First-principles data

formula; system; method; remark; result
gaseous Mo(PhEt)(CO); name: carbonyl(ethylbenzene)molybdenum; binary-encounter-Bethe (BEB) theory on Hartree-Fock orbitals with an ωB97M-V threshold; not checked against measurements; "total ionization cross section at an incident electron energy of 8 eV 0.986 Å²; total ionization cross section at an incident electron energy of 10 eV 2.58 Å²"
gaseous P(OMe)2; name: dimethoxophosphorus; binary-encounter-Bethe (BEB) theory on G0W0 levels//ωB97X-D3(BJ); not checked against measurements; "total ionization cross section at an incident electron energy of 8 eV 0.0310 Å²; total ionization cross section at an incident electron energy of 10 eV 0.291 Å²; total ionization cross section at an incident electron energy of 12 eV 0.692 Å²; total ionization cross section at an incident electron energy of 15 eV 1.83 Å²; total ionization cross section at an incident electron energy of 20 eV 4.37 Å²; total ionization cross section at an incident electron energy of 30 eV 8.40 Å²"
gaseous VCp; name: (cyclopentadienyl)vanadium; binary-encounter-Bethe (BEB) theory on G0W0 levels//ωB97X-D3(BJ); not checked against measurements; "total ionization cross section at an incident electron energy of 8 eV 0.876 Å²; total ionization cross section at an incident electron energy of 10 eV 1.90 Å²; total ionization cross section at an incident electron energy of 12 eV 3.20 Å²; total ionization cross section at an incident electron energy of 15 eV 5.09 Å²; total ionization cross section at an incident electron energy of 20 eV 8.36 Å²; total ionization cross section at an incident electron energy of 30 eV 12.8 Å²"
gaseous Cr(CO)4(PH3); name: tetracarbonyl(phosphine)chromium; binary-encounter-Bethe (BEB) theory on G0W0 levels//ωB97X-D3(BJ); not checked against measurements; "total ionization cross section at an incident electron energy of 8 eV 0.154 Å²; total ionization cross section at an incident electron energy of 10 eV 0.858 Å²; total ionization cross section at an incident electron energy of 12 eV 1.54 Å²; total ionization cross section at an incident electron energy of 15 eV 2.88 Å²; total ionization cross section at an incident electron energy of 20 eV 7.06 Å²; total ionization cross section at an incident electron energy of 30 eV 13.7 Å²"
gaseous Cr(C6H6)(CO)3; name: (benzene)tricarbonylchromium; binary-encounter-Bethe (BEB) theory on G0W0 levels//ωB97X-D3(BJ); not checked against measurements; "total ionization cross section at an incident electron energy of 8 eV 0.315 Å²; total ionization cross section at an incident electron energy of 10 eV 1.12 Å²; total ionization cross section at an incident electron energy of 12 eV 2.05 Å²; total ionization cross section at an incident electron energy of 15 eV 4.07 Å²; total ionization cross section at an incident electron energy of 20 eV 9.38 Å²; total ionization cross section at an incident electron energy of 30 eV 17.8 Å²"
gaseous PMe2(NiPr2); name: (diisopropylamino)dimethylphosphine; binary-encounter-Bethe (BEB) theory on Hartree-Fock orbitals with an ωB97M-V threshold; not checked against measurements; "total ionization cross section at an incident electron energy of 8 eV 0.0406 Å²; total ionization cross section at an incident electron energy of 10 eV 0.711 Å²; total ionization cross section at an incident electron energy of 12 eV 1.52 Å²; total ionization cross section at an incident electron energy of 15 eV 3.55 Å²; total ionization cross section at an incident electron energy of 20 eV 9.53 Å²; total ionization cross section at an incident electron energy of 30 eV 18.5 Å²"
gaseous HfCp2(OMe); name: bis(cyclopentadienyl)(methoxo)hafnium; binary-encounter-Bethe (BEB) theory on G0W0 levels//ωB97X-D3(BJ); not checked against measurements; "total ionization cross section at an incident electron energy of 8 eV 0.822 Å²; total ionization cross section at an incident electron energy of 10 eV 2.13 Å²; total ionization cross section at an incident electron energy of 12 eV 4.27 Å²; total ionization cross section at an incident electron energy of 15 eV 8.13 Å²; total ionization cross section at an incident electron energy of 20 eV 15.4 Å²; total ionization cross section at an incident electron energy of 30 eV 25.7 Å²"
gaseous Mo(NtBu)2Br; name: bromobis(tert-butylimido)molybdenum; binary-encounter-Bethe (BEB) theory on G0W0 levels//ωB97X-D3(BJ); not checked against measurements; "total ionization cross section at an incident electron energy of 8 eV 0.00144 Å²; total ionization cross section at an incident electron energy of 10 eV 0.442 Å²; total ionization cross section at an incident electron energy of 12 eV 2.03 Å²; total ionization cross section at an incident electron energy of 15 eV 6.25 Å²; total ionization cross section at an incident electron energy of 20 eV 14.8 Å²; total ionization cross section at an incident electron energy of 30 eV 26.6 Å²"
gaseous Ag(dmae); name: (2-dimethylaminoethoxo)silver; binary-encounter-Bethe (BEB) theory on G0W0 levels//ωB97X-D3(BJ); not checked against measurements; "total ionization cross section at an incident electron energy of 8 eV 0.0858 Å²; total ionization cross section at an incident electron energy of 10 eV 0.789 Å²; total ionization cross section at an incident electron energy of 12 eV 1.69 Å²; total ionization cross section at an incident electron energy of 15 eV 4.07 Å²; total ionization cross section at an incident electron energy of 20 eV 8.81 Å²; total ionization cross section at an incident electron energy of 30 eV 15.7 Å²"
gaseous In(iPr)2; name: diisopropylindium; binary-encounter-Bethe (BEB) theory on G0W0 levels//ωB97X-D3(BJ); not checked against measurements; "total ionization cross section at an incident electron energy of 8 eV 0.325 Å²; total ionization cross section at an incident electron energy of 10 eV 1.12 Å²; total ionization cross section at an incident electron energy of 12 eV 1.97 Å²; total ionization cross section at an incident electron energy of 15 eV 4.55 Å²; total ionization cross section at an incident electron energy of 20 eV 9.78 Å²; total ionization cross section at an incident electron energy of 30 eV 17.1 Å²"
gaseous Sn(tBu)(NMe2); name: (tert-butyl)(dimethylamido)tin; binary-encounter-Bethe (BEB) theory on G0W0 levels//ωB97X-D3(BJ); not checked against measurements; "total ionization cross section at an incident electron energy of 8 eV 0.106 Å²; total ionization cross section at an incident electron energy of 10 eV 1.05 Å²; total ionization cross section at an incident electron energy of 12 eV 2.30 Å²; total ionization cross section at an incident electron energy of 15 eV 5.05 Å²; total ionization cross section at an incident electron energy of 20 eV 10.9 Å²; total ionization cross section at an incident electron energy of 30 eV 18.9 Å²"
gaseous ZnMe(Me-amd); name: (N,N'-dimethylacetamidinato)(methyl)zinc; binary-encounter-Bethe (BEB) theory on G0W0 levels//ωB97X-D3(BJ); not checked against measurements; "total ionization cross section at an incident electron energy of 8 eV 0.0335 Å²; total ionization cross section at an incident electron energy of 10 eV 0.496 Å²; total ionization cross section at an incident electron energy of 12 eV 1.35 Å²; total ionization cross section at an incident electron energy of 15 eV 3.33 Å²; total ionization cross section at an incident electron energy of 20 eV 7.75 Å²; total ionization cross section at an incident electron energy of 30 eV 14.2 Å²"
gaseous Ru(CO)3(tBu-dad); name: tricarbonyl(1,4-di-tert-butyl-1,4-diazabutadiene)ruthenium; binary-encounter-Bethe (BEB) theory on G0W0 levels//ωB97X-D3(BJ); not checked against measurements; "total ionization cross section at an incident electron energy of 8 eV 0.574 Å²; total ionization cross section at an incident electron energy of 10 eV 1.64 Å²; total ionization cross section at an incident electron energy of 12 eV 3.24 Å²; total ionization cross section at an incident electron energy of 15 eV 7.42 Å²; total ionization cross section at an incident electron energy of 20 eV 17.6 Å²; total ionization cross section at an incident electron energy of 30 eV 32.7 Å²"
gaseous YEt2(OH); name: diethyl(hydroxo)yttrium; binary-encounter-Bethe (BEB) theory on G0W0 levels//ωB97X-D3(BJ); not checked against measurements; "total ionization cross section at an incident electron energy of 8 eV 0.0321 Å²; total ionization cross section at an incident electron energy of 10 eV 0.915 Å²; total ionization cross section at an incident electron energy of 12 eV 1.94 Å²; total ionization cross section at an incident electron energy of 15 eV 4.29 Å²; total ionization cross section at an incident electron energy of 20 eV 8.73 Å²; total ionization cross section at an incident electron energy of 30 eV 14.7 Å²"
gaseous HfO; name: hafnium monoxide; binary-encounter-Bethe (BEB) theory on G0W0 levels//ωB97X-D3(BJ); not checked against measurements; "total ionization cross section at an incident electron energy of 8 eV 0.0921 Å²; total ionization cross section at an incident electron energy of 10 eV 0.889 Å²; total ionization cross section at an incident electron energy of 12 eV 1.65 Å²; total ionization cross section at an incident electron energy of 15 eV 3.00 Å²; total ionization cross section at an incident electron energy of 20 eV 4.60 Å²; total ionization cross section at an incident electron energy of 30 eV 6.20 Å²"
gaseous GaMe(SMe); name: (methanethiolato)(methyl)gallium; binary-encounter-Bethe (BEB) theory on G0W0 levels//ωB97X-D3(BJ); not checked against measurements; "total ionization cross section at an incident electron energy of 8 eV 0.0761 Å²; total ionization cross section at an incident electron energy of 10 eV 0.604 Å²; total ionization cross section at an incident electron energy of 12 eV 1.59 Å²; total ionization cross section at an incident electron energy of 15 eV 3.32 Å²; total ionization cross section at an incident electron energy of 20 eV 6.62 Å²; total ionization cross section at an incident electron energy of 30 eV 10.8 Å²"
gaseous SnMe3(NEt2); name: (diethylamido)trimethyltin; binary-encounter-Bethe (BEB) theory on G0W0 levels//ωB97X-D3(BJ); not checked against measurements; "total ionization cross section at an incident electron energy of 8 eV 0.0372 Å²; total ionization cross section at an incident electron energy of 10 eV 0.436 Å²; total ionization cross section at an incident electron energy of 12 eV 1.49 Å²; total ionization cross section at an incident electron energy of 15 eV 4.40 Å²; total ionization cross section at an incident electron energy of 20 eV 11.1 Å²; total ionization cross section at an incident electron energy of 30 eV 20.5 Å²"
gaseous Rh(NH2)3; name: triamidorhodium; binary-encounter-Bethe (BEB) theory on G0W0 levels//ωB97X-D3(BJ); not checked against measurements; "total ionization cross section at an incident electron energy of 8 eV 0.0386 Å²; total ionization cross section at an incident electron energy of 10 eV 0.791 Å²; total ionization cross section at an incident electron energy of 12 eV 2.17 Å²; total ionization cross section at an incident electron energy of 15 eV 4.20 Å²; total ionization cross section at an incident electron energy of 20 eV 7.58 Å²; total ionization cross section at an incident electron energy of 30 eV 12.1 Å²"
gaseous BCl2(PH3); name: dichloro(phosphine)boron; binary-encounter-Bethe (BEB) theory on G0W0 levels//ωB97X-D3(BJ); not checked against measurements; "total ionization cross section at an incident electron energy of 8 eV 0.264 Å²; total ionization cross section at an incident electron energy of 10 eV 0.654 Å²; total ionization cross section at an incident electron energy of 12 eV 1.20 Å²; total ionization cross section at an incident electron energy of 15 eV 2.95 Å²; total ionization cross section at an incident electron energy of 20 eV 6.42 Å²; total ionization cross section at an incident electron energy of 30 eV 10.9 Å²"
gaseous GaMe(OH2); name: aqua(methyl)gallium; binary-encounter-Bethe (BEB) theory on G0W0 levels//ωB97X-D3(BJ); not checked against measurements; "total ionization cross section at an incident electron energy of 8 eV 0.234 Å²; total ionization cross section at an incident electron energy of 10 eV 0.871 Å²; total ionization cross section at an incident electron energy of 12 eV 1.44 Å²; total ionization cross section at an incident electron energy of 15 eV 2.60 Å²; total ionization cross section at an incident electron energy of 20 eV 4.63 Å²; total ionization cross section at an incident electron energy of 30 eV 7.39 Å²"
gaseous LaMe; name: methyllanthanum; binary-encounter-Bethe (BEB) theory on Hartree-Fock orbitals with an ωB97M-V threshold; "not checked against measurements; its ionization threshold is unsure"; total ionization cross section at an incident electron energy of 8 eV 3.22 Å²
gaseous Fe(OH)(Me-amd); name: (N,N'-dimethylacetamidinato)(hydroxo)iron; binary-encounter-Bethe (BEB) theory on G0W0 levels//ωB97X-D3(BJ); not checked against measurements; "total ionization cross section at an incident electron energy of 8 eV 0.00953 Å²; total ionization cross section at an incident electron energy of 10 eV 0.449 Å²; total ionization cross section at an incident electron energy of 12 eV 1.31 Å²; total ionization cross section at an incident electron energy of 15 eV 3.21 Å²; total ionization cross section at an incident electron energy of 20 eV 7.55 Å²; total ionization cross section at an incident electron energy of 30 eV 14.0 Å²"
gaseous TaCl2(OH); name: dichloro(hydroxo)tantalum; binary-encounter-Bethe (BEB) theory on G0W0 levels//ωB97X-D3(BJ); "not checked against measurements; a ground state's spin is unsure; spin-contaminated"; "total ionization cross section at an incident electron energy of 8 eV 0.298 Å²; total ionization cross section at an incident electron energy of 10 eV 0.924 Å²; total ionization cross section at an incident electron energy of 12 eV 1.45 Å²; total ionization cross section at an incident electron energy of 15 eV 3.31 Å²; total ionization cross section at an incident electron energy of 20 eV 6.64 Å²; total ionization cross section at an incident electron energy of 30 eV 10.8 Å²"
gaseous Ge(dmae)2; name: bis(2-dimethylaminoethoxo)germanium; binary-encounter-Bethe (BEB) theory on Hartree-Fock orbitals with an ωB97M-V threshold; not checked against measurements; "total ionization cross section at an incident electron energy of 8 eV 0.209 Å²; total ionization cross section at an incident electron energy of 10 eV 0.790 Å²; total ionization cross section at an incident electron energy of 12 eV 1.73 Å²; total ionization cross section at an incident electron energy of 15 eV 4.12 Å²; total ionization cross section at an incident electron energy of 20 eV 10.4 Å²; total ionization cross section at an incident electron energy of 30 eV 20.4 Å²"